Calculated properties

Sc5As4Te (space group Immm, orthorhombic) / r²SCAN / mean Sc Bader volume: 11.3 Å³ / mean As Bader volume: 30.8 Å³ / mean Te Bader volume: 34.8 Å³
Sc4InN2S (space group P-6m2) / r²SCAN / density of states at the Fermi level: 0.45 per eV per atom